crystal; system; functional; remark; result
pristine platinum (111) substrate; C atom (bonded to H and 2 C, and to Pt of the surface) of intact adsorbed acetylacetone (enol), θ = 0.94 nm⁻²; PBEsol ΔSCF on r2SCAN+rVV10 geometries; its lab check passed, but had no case like this; C 1s core-level binding energy relative to E_F (calibrated against one experimental peak) 284.17 eV
pristine cobalt (0001) substrate; "C atom (in CH2O; bonded to 2 H and O, and to Co of the surface) of the adsorbed product of the step OMe* → H2C=O* + H* (earlier: OMe is adsorbed alone), θ = 1.19 nm⁻²"; r2SCAN ΔSCF on r2SCAN+rVV10 geometries; the product may have lower forms; C 1s core-level binding energy relative to E_F (calibrated against one experimental peak) 284.45 eV
GaN(0001) surface with 3/4 of the topmost Ga atoms terminated by OH and the remaining 1/4 by H₂O; "C atom (in C3H9Si; bonded to 3 H and Si; one of 3 alike) of reacted SiMe3Cl (split into C3H10OSi (with OH from the slab, with no bond to the surface) and Cl (on Ga)), θ = 0.95 nm⁻²"; r2SCAN ΔSCF on r2SCAN+rVV10 geometries; "its lab check passed, but had no case like this; the slab has an unscreened polarization field; the surface is metastable, as it has a lower form; the slab's own field lowers the top's lines by roughly 0.2 eV against the substrate's; other products may be lower"; C 1s BE (vs. E_vac of the adsorbate-free surface, one-point calibration to experiment) 289.17 eV
amorphous SiO2 with 2.1 OSiMe3 and 2.1 OH per nm²; "C atom (in C3H6O; bonded to 3 H and C; one of 2 alike) of reacted acetone (turned into C4H9O (with CH3 from the slab, on Si)), coverage 0.69 per nm²"; PBEsol ΔSCF on r2SCAN+rVV10 geometries; "its lab check passed, but had no case like this; one small patch, and a learned potential made the glass; the surface is metastable, as it has a lower form; other products may be lower"; C 1s BE (vs. E_vac of the adsorbate-free surface, one-point calibration to experiment) 289.38 eV
hydroxylated wurtzite ZnO(0001) (5.6 bridging OH/nm²); "C atom (in C5H14NOSn; bonded to 3 H and N; one of 2 alike) of the adsorbed product of the step O-Sn(iPr)(NMe2)2* + H2O → O-Sn(iPr)(NMe2)(OH)* + HNMe2 (earlier: Sn(iPr)(NMe2)3 binds at O-H and loses NMe2 as HNMe2), θ = 0.92 nm⁻²"; HSE06 ΔSCF on r2SCAN+rVV10 geometries; "its lab check passed, but had no case like this; the slab has an unscreened polarization field; the slab's own field lowers the top's lines by roughly 0.2 eV against the substrate's; the product may have lower forms"; C 1s BE (vs. E_vac of the adsorbate-free surface, one-point calibration to experiment) 288.64 eV
bare MgO(100); "C atom (bonded to H, O and 2 C; one of 4 alike) of intact adsorbed Ti(OiPr)4, coverage 0.57 per nm²"; PBEsol ΔSCF on r2SCAN+rVV10 geometries; its lab check passed, but had no case like this; C 1s BE (vs. E_vac of the adsorbate-free surface, one-point calibration to experiment) 290.78 eV
bare β-Si₃N₄ (0001) surface; "C atom (in C6H18N3Si; bonded to 3 H and N; C-N 1.50 Å; one of 4 alike) of reacted SiH(NMe2)3 (split into C6H18N3Si (on N and Si) and H (on N)), θ = 0.67 nm⁻²"; HSE06 ΔSCF on r2SCAN+rVV10 geometries; "its lab check passed, but had no case like this; the surface is metastable, as it has a lower form; other products may be lower"; C 1s BE (vs. E_vac of the adsorbate-free surface, one-point calibration to experiment) 291.26 eV
AlN(10-10), with one OH on each top Al and one H on each top N; "C atom (bonded to 3 H and Al; one of 2 alike) of intact adsorbed AlMe2Cl, coverage 1.08 per nm²"; PBEsol ΔSCF on r2SCAN+rVV10 geometries; "its lab check passed, but had no case like this; the surface is metastable, as it has a lower form"; C 1s BE (vs. E_vac of the adsorbate-free surface, one-point calibration to experiment) 287.90 eV
Si(100)-(2×1) with two F atoms per dimer, one at each end; "C atom (in C2H5O; bonded to 3 H and C) of reacted Si(OEt)4 (split into C6H15FO3Si (with F from the slab, with no bond to the surface) and C2H5O (on Si)), θ = 0.85 nm⁻²"; HSE06 ΔSCF on r2SCAN+rVV10 geometries; "its lab check passed, but had no case like this; other products may be lower"; C 1s BE (vs. E_vac of the adsorbate-free surface, one-point calibration to experiment) 290.09 eV
bare diamond(100), with symmetric dimers (2×1); "surface C atom (bonded to 3 C, and to Cl of the adsorbate; 0.1 Å above the adsorbate-free surface's top heavy atom) beside intact adsorbed MoO2Cl2, coverage 0.99 per nm²"; PBEsol ΔSCF on r2SCAN+rVV10 geometries; "its lab check passed, but had no case like this; partly dissociated, with a bond stretched by over 18%"; "C 1s BE (vs. E_vac of the adsorbate-free surface, one-point calibration to experiment) 291.90 eV; E_B(C 1s) − E_B(substrate C 1s) 0.84 eV"
bare Mo(110); C atom (bonded to 3 C and O) of intact adsorbed tBuOH, coverage 0.89 per nm²; PBEsol ΔSCF on r2SCAN+rVV10 geometries; its lab check passed, but had no case like this; C 1s core-level binding energy relative to E_F (calibrated against one experimental peak) 287.06 eV
bare amorphous Al2O3; "C atom (in C2H6In; bonded to 3 H and In; one of 2 alike) of reacted InMe3 (split into C2H6In (on O) and CH3 (on Al)), coverage 0.90 per nm²"; r2SCAN ΔSCF on r2SCAN+rVV10 geometries; "its lab check passed, but had no case like this; one small patch, and a learned potential made the glass; other products may be lower"; C 1s BE (vs. E_vac of the adsorbate-free surface, one-point calibration to experiment) 289.37 eV
monoclinic ZrO₂(001) hydroxylated to 7.5 bridged OH groups/nm²; "C atom (in C9H21O3Ti; bonded to 3 H and C; one of 6 alike) of the adsorbed product of the step O-H* + Ti(OiPr)4 → O-Ti(OiPr)3* + iPrOH, θ = 0.93 nm⁻²"; PBEsol ΔSCF on r2SCAN+rVV10 geometries; "its lab check passed, but had no case like this; the product may have lower forms"; C 1s BE (vs. E_vac of the adsorbate-free surface, one-point calibration to experiment) 289.67 eV
clean monoclinic HfO₂(001) surface; C atom (bonded to 3 C, and to Hf of the surface) of intact adsorbed Ru(EtCp)2, θ = 0.95 nm⁻²; HSE06 ΔSCF on r2SCAN+rVV10 geometries; "its lab check passed, but had no case like this; the surface is metastable, as it has a lower form; partly dissociated, with a bond stretched by over 18%; a bond of the surface opens; less sure, as electrons probably drifted into a level that the hole pulls down"; C 1s BE (vs. E_vac of the adsorbate-free surface, one-point calibration to experiment) 289.96 eV
amorphous Ta2O5 with 4.7 OH per nm²; "C atom (in C3H8AlO2; bonded to H, O and 2 C) of the adsorbed product of the step O-AlMe(OiPr)* + H2O → O-Al(OH)(OiPr)* + CH4 (earlier: AlMe2(OiPr) monomer binds at O-H and loses Me as CH4), coverage 0.79 per nm²"; PBEsol ΔSCF on r2SCAN+rVV10 geometries; "its lab check passed, but had no case like this; one small patch, and a learned potential made the glass; the surface is metastable, as it has a lower form; the product may have lower forms"; C 1s BE (vs. E_vac of the adsorbate-free surface, one-point calibration to experiment) 290.79 eV
bare, unpassivated (100) TiN; "C atom (in C6H18N3Zr; bonded to 3 H and N; one of 6 alike) of the adsorbed product of the step Zr(NMe2)4 → Zr(NMe2)3* + NMe2*, θ = 0.86 nm⁻²"; RPBE ΔSCF on r2SCAN+rVV10 geometries; "its lab check passed, but had no case like this; the program warned about the relaxation's electronic state; the product may have lower forms; the hole is probably overscreened in this small cell"; C 1s core-level binding energy relative to E_F (calibrated against one experimental peak) 286.48 eV